Task: estimate the rev-vdW-DF2 result for Fe2(CO)6(Se2)(cr) (molecular solid crystallizing in P-1, primitive cell containing 2 formula units).
Answer: smallest intermolecular Fe–O separation 3.97 Å

Task: estimate the r²SCAN on r²SCAN+rVV10 geometries result for a surface Si atom (bonded to 4 N; 0.6 Å below the adsorbate-free surface's top heavy atom) beside reacted MoF6 (split into F3Mo (on N) and 3 × F (on Si)) on bare β-Si3N4 (0001) surface (surface concentration Γ = 0.67 nm⁻²) (remark: the surface is metastable, as it has a lower form; other products may be lower).
Answer: initial-state Bader charge of Si (no core hole) 2.94 e and atoms-in-molecules (AIM) charge on Si with the core vacancy present and its charge counted 2.59 e

Task: estimate the PBEsol result for the band of the torsion of OH bonded to Si (mixed with the bend of OH bonded to Hf; the lower in wavenumber of 2 such; one mode per cell) at the reacting site after the step Hf-O-H* + GaMe3 → Hf-O-GaMe2* + CH4 (earlier: HfCl4 binds at O-H and loses Cl as HCl, then H2O replaces the grafted group's Cl with OH, releasing HCl (three times)) on α-cristobalite SiO2(101) with 4.9 single silanols per nm² (1.6 nm² cell) (remark: not checked against measurements; the product may have lower forms; rough, from few k-points).
Answer: absolute IR intensity A per cell (E ∥ surface, both directions summed) 160 km/mol

Q: What does HSE06 give for C on O's site next to Ge on Al's site in α-Al2O3 in R-3c (charge 0, spin 1/2, about C1 symmetry)?
A: The summed spin population Σρ(Al) is 0.08 electrons, the summed spin population Σρ(C) is 0.74 electrons, the summed spin population Σρ(Ge) is 0.01 electrons and the summed spin population Σρ(O) is 0.17 electrons.

Task: estimate the RPBE ΔSCF on r²SCAN+rVV10 geometries result for an N atom (in C3H8N; bonded to 2 C, and to 2 Mo of the surface) of reacted Zr(NEtMe)4 (split into C9H24N3Zr (on Mo and O) and C3H8N (on Mo)) on Mo(110) with half a monolayer of O adsorbed at three-fold hollows in a (2×1) pattern (surface concentration Γ = 0.55 nm⁻²) (remark: not checked against measurements; other products may be lower).
Answer: core-level N 1s binding-energy shift (relative to N bonded to 2 C and Zr in gaseous Zr(NEtMe)4, after adding the adsorbate-free surface's work function) 0.50 eV

Task: estimate the HSE06 result for Ag on Zn's site in zinc-blende ZnS in F-43m (in its lowest form at each charge) (remark: not checked against measurements).
Answer: formation energy change ΔE_form at the VBM for defect charge -1 and a -1.5% hydrostatic change in cell volume 50 meV, formation energy change ΔE_form at the VBM for defect charge -1 and a +1.5% hydrostatic change in cell volume -50 meV, ΔEf at -2% biaxial strain in the (001) plane, lowest-energy defect orientation, q = -1, EF = E_VBM -11 meV, ΔEf at +2% biaxial strain in the (001) plane, lowest-energy defect orientation, q = -1, EF = E_VBM -155 meV, formation enthalpy change of the defect in charge state -1 with uniaxial loading along [110] to -1% strain, preferred orientation, Fermi energy at the valence-band edge -30 meV and formation enthalpy change of the defect in charge state -1 with uniaxial loading along [110] to +1% strain, preferred orientation, Fermi energy at the valence-band edge -40 meV

Task: estimate the r²SCAN ΔSCF on r²SCAN+rVV10 geometries result for an S atom (bonded to 2 C) of intact adsorbed thiophene on unpassivated germanium (100) in the p(2×2) tilted-dimer structure (surface concentration Γ = 0.78 nm⁻²) (remark: not checked against measurements; less sure, as electrons probably drifted into a level that the hole pulls down).
Answer: core-level S 2p3/2 binding-energy shift (relative to S bonded to 2 C in gaseous thiophene) -2.37 eV and final-state (screening) part of the S 2p3/2 shift (relative to S bonded to 2 C in gaseous thiophene) -2.45 eV

Task: estimate the harmonic transition-state theory on r²SCAN+rVV10//rev-vdW-DF2 result for the elementary step RuF5* → RuF4* + F* on CH3-covered Ru(0001) with 5.9 preadsorbed CH3 per nm² (surface cell area 1.02 nm²) (remark: the same calculation in rev-vdW-DF2 missed its lab check on clean surfaces' barriers; may be too fast, as any rise to the separated fragments isn't counted).
Answer: log10 of the forward rate constant in s⁻¹ at 200 °C 4.2, log10 of the forward rate constant in s⁻¹ at 300 °C 5.8, log10 of the forward rate constant in s⁻¹ at 400 °C 6.9 and log₁₀ of the reaction probability per gas-surface collision at 300 °C, without blocking by the layer 0.0